Calculations on an O atom (neighbours Ga at 1.81 Å (which has 3 O), Ga at 1.88 Å (5 O), In at 2.12 Å (5 O); 2.1 Å from the defect) at an O vacancy with one H 3.6 Å away (charge -1; as H on metal; the missing O was bonded to 1 In, 2 Ga and 1 Zn; the metals nearest to the vacant site are Ga at 1.3 Å, In at 1.7 Å, Zn at 2.7 Å, Ga at 3.1 Å and Zn at 3.3 Å) in amorphous In-Ga-Zn oxide (In:Ga:Zn = 2:1:3) with r2SCAN ΔSCF (remark: not checked against measurements; a learned potential made the glass; metals trap two of the electrons, and in HSE06 such forms are almost never as stable as charge +1; without the cell's charged background, about 0.2 eV higher per unit of positive charge) yield a ΔEB(O 1s) with respect to the pristine-film O average of -0.18 eV.
With r2SCAN, we obtain for an excess carbon atom in a-Ru₇₂B₂₈ (in one cell, at the highest saddle of the easiest endless path, with nearby atoms Ru 1.92, Ru 1.96, Ru 2.01, Ru 2.03, Ru 2.05 Å away) (remark: a learned potential made the glass; no mode is imaginary here, as the unstable one also moves the host) a ν_min of the three C modes (host fixed) of 314 1/cm, a second-highest of the three vibrational frequencies of C in the frozen host of 585 1/cm and a frequency of the highest of three localized C vibrations with the host held fixed of 792 1/cm.
With r2SCAN+rVV10, we obtain for one NH3 molecule in Si₄₄O₆₆ model of amorphous SiOₓ with x = 1.5 (site of lowest insertion energy in one supercell, nearest atom of the unperturbed glass 2.34 Å from its center, tightest contact N–Si 2.04 Å, thermal motion neglected) (remark: the glass is a bond-switching model) an overall charge on the molecule by Bader partitioning of 0.04 e, a longest molecular bond length of 1.025 Å, a displacement of the most displaced atom of the amorphous host of 0.25 Å and a glass strain energy of 0.69 eV.
With r2SCAN, we obtain for a silicon vacancy with 3 added hydrogen atoms near the interface of Si₂N₂O on silicon(001) (3.5 angstroms inside the silicon from interface 1) (remark: one site in one model; one charge is only metastable; an unsure charge correction; a broken-symmetry spin state; the same calculation in HSE06 missed its lab check) an Et − Ev (+2/+1), Si of -0.01 eV.
With r2SCAN, we obtain for a SnS-type SiGeSeTe monolayer with Si and Se on top and Ge and Te on the bottom (in a form with the cell's two metals shifted opposite ways, on the polar form's lattice) (remark: not checked against measurements; the gap closes away from the polar form, so it's sensitive to the k-mesh) an energy relative to the polar phase of 282.00 meV per 4-atom cell.
With rev-vdW-DF2//r2SCAN+rVV10, we obtain for Hf(NEtMe)4 adsorbed on hydroxylated β-Ga2O3(010), with 5.8 terminal OH and 5.8 bridging OH per nm² (coverage 0.49 per nm², reacted: HfC12H34N4 (with H2 from the surface, on O)) (remark: not checked against measurements; other products may be lower) a reactive chemisorption energy, gas-phase reference (negative = exothermic) of -2.64 eV.
Calculations on Er:HfO₂ in the antipolar Pbca phase, 6.25 cation% Er, with compensating V_O on 1.56% of O sites (lattice-matched to the polar phase's (111) plane under 0% biaxial strain, own minimum-energy orientation, cation disorder from a single Hf₃₀Er₂O₆₃ SQS) with HSE06 on r2SCAN+rVV10 geometries (remark: not checked against measurements) yield a total energy difference with respect to the Pca2_1 ferroelectric film of -10.3 meV per formula unit.
Calculations on a Zn atom (bonded to 4 O; 2.51 Å from the defect) at interstitial H (charge -1; as a hydroxyl; nearest metals Zn at 2.4 Å, Zn at 2.5 Å, Ga at 2.6 Å, Zn at 2.7 Å and Ga at 2.9 Å) in gallium zinc oxide (amorphous, 1 Ga per 1 Zn) with LAK on r2SCAN geometries (remark: such values missed their lab check; a learned potential made the glass; metals trap two of the electrons) yield a QCC C_Q for Zn-67 of 24.8 MHz.